Computed values

Al$_{3}$IrBa [Pm$\bar{3}$m] by DFT-r2SCAN → interband ε2 (3 eV) 19, interband ε2 (5 eV) 6.8